According to r2SCAN, orthorhombic CuBiSrS₃ (space group Pnma) has a shear modulus G of 28.9 GPa, an E-modulus of 73.1 GPa, a Poisson coefficient of 0.27, a density ρ of 5.62 g/cm³, a bulk modulus B of 50.9 GPa and a universal anisotropy index A^U of 0.38.

At the r2SCAN level, cubic ZnAg₄La (space group F-43m) shows a shear modulus G of 24.0 GPa, an E-modulus of 65.6 GPa, a Poisson coefficient of 0.37, a density ρ of 8.61 g/cm³, a bulk modulus B of 82.4 GPa and a universal anisotropy index A^U of 0.28.

According to r2SCAN, orthorhombic Fe₂LaPN (space group Cmcm) has a shear modulus G of 79.0 GPa, an E-modulus of 198 GPa, a Poisson coefficient of 0.25, a density ρ of 6.77 g/cm³, a bulk modulus B of 130 GPa and a universal anisotropy index A^U of 0.33.

According to r2SCAN, rhombohedral Ga₄PdIr₂Ba (space group R-3m) has a shear modulus G of 47.2 GPa, an E-modulus of 121 GPa, a Poisson coefficient of 0.29, a density ρ of 9.91 g/cm³, a bulk modulus B of 90.5 GPa and a universal anisotropy index A^U of 1.0.

At the r2SCAN level, monoclinic MgAg₂P₂S₆ (space group C2/c) shows a shear modulus G of 15.1 GPa, an E-modulus of 39.1 GPa, a Poisson coefficient of 0.29, a density ρ of 3.46 g/cm³, a bulk modulus B of 21.3 GPa and a universal anisotropy index A^U of 6.5.

According to r2SCAN+rVV10, C9H11ClN2O (space group P-1) has a shear modulus G of 4.1 GPa, an E-modulus of 11.2 GPa, a Poisson coefficient of 0.36, a density ρ of 1.42 g/cm³, a bulk modulus B of 12.9 GPa and a universal anisotropy index A^U of 3.7.

At the r2SCAN level, orthorhombic Lu₂CaO₄ (space group Cmcm) shows a shear modulus G of 70.0 GPa, an E-modulus of 180 GPa, a Poisson coefficient of 0.29, a density ρ of 8.08 g/cm³, a bulk modulus B of 142 GPa and a universal anisotropy index A^U of 1.3. In the lab, Lu2CaO4 (CaFe2O4 type, Pnma) shows a density of 8.09 g/cm³ (single crystal, X-ray diffraction).

At the r2SCAN level, tetragonal Pt₇MgSb₂ (space group I4/mmm) shows a shear modulus G of 62.5 GPa, an E-modulus of 168 GPa, a Poisson coefficient of 0.35, a density ρ of 15.3 g/cm³, a bulk modulus B of 182 GPa and a universal anisotropy index A^U of 0.64.

According to r2SCAN, hexagonal ZrScCSe (space group P6₃mc) has a shear modulus G of 103 GPa, an E-modulus of 248 GPa, a Poisson coefficient of 0.21, a density ρ of 5.75 g/cm³, a bulk modulus B of 141 GPa and a universal anisotropy index A^U of 0.01.

According to r2SCAN+U, orthorhombic NiMnO₃H (space group Cmc2₁) has a shear modulus G of 69.9 GPa, an E-modulus of 181 GPa, a Poisson coefficient of 0.29, a density ρ of 4.88 g/cm³, a bulk modulus B of 143 GPa and a universal anisotropy index A^U of 0.44.

At the r2SCAN level, Sc3PtAl3Ge2 (space group P-62m) shows a shear modulus G of 73.4 GPa, an E-modulus of 181 GPa, a Poisson coefficient of 0.23, a density ρ of 5.87 g/cm³, a bulk modulus B of 113 GPa and a universal anisotropy index A^U of 0.26.

According to r2SCAN, tetragonal MoNbN (space group P4/nmm) has a shear modulus G of 172 GPa, an E-modulus of 435 GPa, a Poisson coefficient of 0.26, a density ρ of 9.05 g/cm³, a bulk modulus B of 304 GPa and a universal anisotropy index A^U of 0.23.

At the r2SCAN level, YCoIrSi2 (space group I-4m2) shows a shear modulus G of 108 GPa, an E-modulus of 268 GPa, a Poisson coefficient of 0.24, a density ρ of 8.49 g/cm³, a bulk modulus B of 171 GPa and a universal anisotropy index A^U of 0.11.

According to r2SCAN, tetragonal RhNiSrP₂ (space group I-4m2) has a shear modulus G of 30.7 GPa, an E-modulus of 81.9 GPa, a Poisson coefficient of 0.33, a density ρ of 5.80 g/cm³, a bulk modulus B of 80.9 GPa and a universal anisotropy index A^U of 0.90.

At the r2SCAN level, olivine Fe₂SiS₄ shows a shear modulus G of 34.5 GPa, an E-modulus of 88.9 GPa, a Poisson coefficient of 0.29, a density ρ of 3.49 g/cm³, a bulk modulus B of 69.5 GPa and a universal anisotropy index A^U of 0.29.

According to r2SCAN, tetragonal Pt₂Pd₄La (space group I4/mmm) has a shear modulus G of 46.3 GPa, an E-modulus of 127 GPa, a Poisson coefficient of 0.37, a density ρ of 12.9 g/cm³, a bulk modulus B of 163 GPa and a universal anisotropy index A^U of 1.0.

According to r2SCAN, orthorhombic SnZnTi (space group Amm2) has a shear modulus G of 52.7 GPa, an E-modulus of 135 GPa, a Poisson coefficient of 0.28, a density ρ of 7.26 g/cm³, a bulk modulus B of 101 GPa and a universal anisotropy index A^U of 0.15.

According to r2SCAN, orthorhombic Mg₃Se₂S (space group Immm) has a shear modulus G of 49.5 GPa, an E-modulus of 120 GPa, a Poisson coefficient of 0.21, a density ρ of 3.73 g/cm³, a bulk modulus B of 70.0 GPa and a universal anisotropy index A^U of 0.02.

At the r2SCAN level, tetragonal Pd₄Rh₂La₂B (space group P4/mmm) shows a shear modulus G of 51.9 GPa, an E-modulus of 139 GPa, a Poisson coefficient of 0.34, a density ρ of 10 g/cm³, a bulk modulus B of 140 GPa and a universal anisotropy index A^U of 0.07.

According to r2SCAN, tetragonal In₄Mg (space group P4/mmm) has a shear modulus G of 8.7 GPa, an E-modulus of 24.4 GPa, a Poisson coefficient of 0.41, a density ρ of 6.50 g/cm³, a bulk modulus B of 44.3 GPa and a universal anisotropy index A^U of 0.36.

At the r2SCAN+rVV10 level, tetragonal AlIn₂As₃ (space group I-4m2) shows a shear modulus G of 32.9 GPa, an E-modulus of 84.5 GPa, a Poisson coefficient of 0.29, a density ρ of 5.09 g/cm³, a bulk modulus B of 65.6 GPa and a universal anisotropy index A^U of 0.60.

According to r2SCAN, Ta6V7 (space group R-3m) has a shear modulus G of 54.7 GPa, an E-modulus of 151 GPa, a Poisson coefficient of 0.38, a density ρ of 11.8 g/cm³, a bulk modulus B of 208 GPa and a universal anisotropy index A^U of 0.04.

According to r2SCAN, MgCu6Al8 (space group R-3) has a shear modulus G of 64.4 GPa, an E-modulus of 162 GPa, a Poisson coefficient of 0.26, a density ρ of 4.65 g/cm³, a bulk modulus B of 110 GPa and a universal anisotropy index A^U of 0.65.

According to r2SCAN, orthorhombic PtRhNiTi (space group Pmmm) has a shear modulus G of 127 GPa, an E-modulus of 323 GPa, a Poisson coefficient of 0.27, a density ρ of 12.4 g/cm³, a bulk modulus B of 238 GPa and a universal anisotropy index A^U of 0.38.